At the optB88-vdW//rev-vdW-DF2 level, OH-covered Al-terminated Al3Ta(110) (1.4 nm² of surface per periodic cell) (remark: not checked against measurements; the surface itself rearranges; may be far too high, as forms that rebuild the surface were set aside) shows an average formation energy per adsorbate with respect to H2O and H2 gases, 12.9 adsorbates/nm² of -1.59 eV. At the r2SCAN+rVV10//rev-vdW-DF2 level, the Cl adatom layer on the NiSi (010) facet with mixed nickel/silicon termination (axis convention b < a < c) (1.16 nm² of surface per periodic cell) (remark: not checked against measurements; at best metastable in rev-vdW-DF2) shows an average formation energy per adsorbed species at 13.9 per square nanometre, relative to Cl2 in the gas phase of -1.21 eV. At the RPBE//rev-vdW-DF2 level, Si-terminated C54-TiSi2(111) with an adlayer of O atoms (1.36 nm² of surface per periodic cell) (remark: not checked against measurements; the surface itself rearranges; lies above a mixture of thinner and denser layers in rev-vdW-DF2; may be far too high, as forms that rebuild the surface were set aside) shows an average formation energy per adsorbed species at 15.4 per square nanometre, relative to O2 in the gas phase of -3.34 eV. According to r2SCAN+rVV10//rev-vdW-DF2, surface-bound CH3O on the (110) facet of molybdenum (1.12 nm² of surface per periodic cell) (remark: the surface itself rearranges; at best metastable in rev-vdW-DF2; a forced packing, past saturation) has an average formation energy per adsorbate at a coverage of 13.4 nm⁻², relative to gas-phase CH4, H2O and H2 of 0.73 eV. At the r2SCAN+rVV10//rev-vdW-DF2 level, an adlayer of CH2CHCH2 on Al/Co-terminated CoAl(110) (0.91 nm² cell) (remark: not checked against measurements; the slab's lower magnetic state isn't used) shows an average formation energy per adsorbate with respect to CH4 and H2 gases, 1.1 adsorbates/nm² of 2.15 eV, an average formation energy per adsorbate with respect to CH4 and H2 gases, 2.2 adsorbates/nm² of 2.13 eV, an average formation energy per adsorbate with respect to CH4 and H2 gases, 3.3 adsorbates/nm² of 2.18 eV and an average formation energy per adsorbate with respect to CH4 and H2 gases, 6.6 adsorbates/nm² of 3.25 eV. At the optB88-vdW//rev-vdW-DF2 level, F-covered RhAl(110) surface with Al/Rh termination (atomic F adlayer) (1.01 nm² of surface per periodic cell) (remark: not checked against measurements; the surface itself rearranges; at best metastable in rev-vdW-DF2; may be far too high, as forms that rebuild the surface were set aside) shows an average formation energy per adsorbed species at 13.8 per square nanometre, relative to F2 in the gas phase of -3.65 eV and an average formation energy per adsorbed species at 15.8 per square nanometre, relative to F2 in the gas phase of -3.57 eV. At the optB88-vdW//rev-vdW-DF2 level, a Me-amd overlayer on the Cu(111) surface (1.41 nm² cell, Me-amd: N,N'-dimethylacetamidinate) (remark: not checked against measurements) shows an average formation energy per adsorbate at a coverage of 0.7 nm⁻², relative to gas-phase CH4, NH3 and H2 of 3.59 eV, an average formation energy per adsorbate at a coverage of 1.4 nm⁻², relative to gas-phase CH4, NH3 and H2 of 3.59 eV, an average formation energy per adsorbate at a coverage of 2.1 nm⁻², relative to gas-phase CH4, NH3 and H2 of 3.54 eV, an average formation energy per adsorbate at a coverage of 2.8 nm⁻², relative to gas-phase CH4, NH3 and H2 of 3.55 eV, an average formation energy per adsorbate at a coverage of 3.5 nm⁻², relative to gas-phase CH4, NH3 and H2 of 3.68 eV and an average formation energy per adsorbate at a coverage of 4.3 nm⁻², relative to gas-phase CH4, NH3 and H2 of 4.15 eV. At the rev-vdW-DF2 level, an adlayer of Cp on Co(0001) (1.33 nm² cell) (remark: not checked against measurements) shows an average formation energy per adsorbate with respect to CH4 and H2 gases, 0.8 adsorbates/nm² of 4.25 eV, an average formation energy per adsorbate with respect to CH4 and H2 gases, 1.5 adsorbates/nm² of 4.32 eV, an average formation energy per adsorbate with respect to CH4 and H2 gases, 2.3 adsorbates/nm² of 4.37 eV and an average formation energy per adsorbate with respect to CH4 and H2 gases, 3.0 adsorbates/nm² of 4.46 eV. According to r2SCAN+rVV10//rev-vdW-DF2, an adlayer of SiCl on Si-terminated PtSi(011) (axes b < a < c) (1.58 nm² of surface per periodic cell) (remark: not checked against measurements; lies above a mixture of thinner and denser layers in rev-vdW-DF2) has an average formation energy per adsorbate at a coverage of 5.1 nm⁻², relative to gas-phase SiH4, HCl and H2 of -1.33 eV. At the RPBE//rev-vdW-DF2 level, a C5H5 adsorbate layer on the rhodium (211) surface (1.78 nm² of surface per periodic cell) (remark: not checked against measurements; a forced packing, past saturation) shows an average formation energy per adsorbate with respect to CH4 and H2 gases, 5.1 adsorbates/nm² of 7.18 eV. According to RPBE//rev-vdW-DF2, an adsorption layer of NH2 on the (10-11) facet of epsilon-phase TaN with nitrogen termination (1.12 nm² of surface per periodic cell) (remark: not checked against measurements; the surface itself rearranges; at best metastable in rev-vdW-DF2; a forced packing, past saturation) has an average formation energy per adsorbate with respect to NH3 and H2 gases, 12.5 adsorbates/nm² of -0.01 eV. According to RPBE//rev-vdW-DF2, H overlayer of adatoms on Si-terminated Mo5Si3(110) (1.01 nm² of surface per periodic cell) (remark: not checked against measurements) has an average formation energy per adsorbed species at 13.9 per square nanometre, relative to H2 in the gas phase of -0.07 eV, an average formation energy per adsorbed species at 15.9 per square nanometre, relative to H2 in the gas phase of -0.03 eV, an average formation energy per adsorbed species at 19.9 per square nanometre, relative to H2 in the gas phase of 0.04 eV and an average formation energy per adsorbed species at 23.9 per square nanometre, relative to H2 in the gas phase of 0.13 eV. At the optB88-vdW//rev-vdW-DF2 level, an adlayer of atomic C on Si-terminated TiSi(210) (axes b < c < a) (0.97 nm² cell) (remark: not checked against measurements) shows an average formation energy per adsorbate with respect to CH4 and H2 gases, 1.0 adsorbates/nm² of 1.96 eV. According to optB88-vdW//rev-vdW-DF2, OH-covered Al-terminated θ-CuAl2(001) (1.46 nm² of surface per periodic cell) (remark: not checked against measurements; lies above a mixture of thinner and denser layers in rev-vdW-DF2) has an average formation energy per adsorbate with respect to H2O and H2 gases, 2.7 adsorbates/nm² of -1.60 eV. At the optB88-vdW//rev-vdW-DF2 level, Al(CH3)-covered Al-terminated γ-TiAl(110) (1.37 nm² of surface per periodic cell) (remark: not checked against measurements) shows an average formation energy per adsorbate at a coverage of 0.7 nm⁻², relative to bulk Al and gas-phase CH4 and H2 of -0.35 eV, an average formation energy per adsorbate at a coverage of 4.4 nm⁻², relative to bulk Al and gas-phase CH4 and H2 of -0.32 eV, an average formation energy per adsorbate at a coverage of 5.8 nm⁻², relative to bulk Al and gas-phase CH4 and H2 of -0.18 eV, an average formation energy per adsorbate at a coverage of 7.3 nm⁻², relative to bulk Al and gas-phase CH4 and H2 of -0.07 eV, an average formation energy per adsorbate at a coverage of 8.8 nm⁻², relative to bulk Al and gas-phase CH4 and H2 of 0.02 eV and an average formation energy per adsorbate at a coverage of 9.5 nm⁻², relative to bulk Al and gas-phase CH4 and H2 of 0.15 eV. According to optB88-vdW//rev-vdW-DF2, a layer of atomically adsorbed nitrogen on the (110) face of tetragonal MoSi2 terminated by molybdenum and silicon (1.25 nm² of surface per periodic cell) (remark: not checked against measurements; the surface itself rearranges; may be far too high, as forms that rebuild the surface were set aside) has an average formation energy per adsorbed species at 12.0 per square nanometre, relative to N2 in the gas phase of -0.56 eV, an average formation energy per adsorbed species at 13.6 per square nanometre, relative to N2 in the gas phase of -0.47 eV and an average formation energy per adsorbed species at 16.8 per square nanometre, relative to N2 in the gas phase of -0.22 eV.